Calculated properties

## ScOI (space group C2/m), (100) surface, ending in I over I and 2 Sc
r2SCAN+rVV10 results
theoretical gap at face: 2.31 eV

## 4H-silicon carbide (space group P6_3mc), Si–Al defect pair (Si_C–Al_Si)
HSE results
remark: Al_Si–Si_C(+4) may not be converged
binding energy (positive if they attract) (Al_Si(0) + Si_C(+1) + 3 h⁺ → Al_Si–Si_C(+4)): 1.65 eV

## aluminum diboride (space group P6/mmm), Al_B + B_Al antisite pair, charge: 0
r²SCAN results
remark: ends as another defect, in which an exchanged atom lies far from the site that it was given
energy to exchange two nearby atoms: 6.06 eV

## MgHgCd2S4 (space group I-42m), Eu incorporated on the Hg sublattice
r2SCAN+rVV10 with HSE06 band edges results
unpaired electrons (charge +1): 6
unpaired electrons (charge 0): 7

## CdCl2-type NiCl2 (space group R-3m), Ni migration by the vacancy mechanism, charge: 2, path: the easiest
r2SCAN+U+rVV10 on a learned potential's paths results
migration barrier: 0.98 eV

## Zr3In (space group Pm-3m), (110) slab, top layer half a plane of ZrIn, then 2 Zr
r²SCAN results
surface energy: 1.86 J/m2

## IrPtBi4 (space group P2/m)
r2SCAN+rVV10 results
energy of formation: -0.06 eV/atom

## GeAsSe (space group Pnna), As monovacancy
HSE results
transition level above valence band (+2/+1): 0.20 eV
transition level below conduction band (+2/+1): 2.11 eV
transition level above valence band (+1/0): 0.91 eV
transition level below conduction band (+1/0): 1.40 eV
transition level above valence band (0/-1): 1.00 eV
transition level below conduction band (0/-1): 1.30 eV